pyrrole adsorbed on bare Ge(100), with buckled dimers (p(2×2)), molecular adsorption, coverage 0.78 nm⁻² by r2SCAN+rVV10 => shortest bond from adsorbate C to surface Ge 2.33 Å, largest change in C-C bond length on adsorption 0.032 Å, largest change in C-N bond length on adsorption -0.027 Å, largest change in N-H bond length on adsorption 0.013 Å